Computed values

H2O adsorbed on the (10-15) face of ruthenium already covered with 1.8 cyclopentadienyl ligands per square nanometer, 1.69 nm² cell by rev-vdW-DF2 (remark: this method missed its lab check on clean surfaces; the clean surface's cell may differ in width) -> adsorption energy difference from the bare surface (positive if weaker) 0.16 eV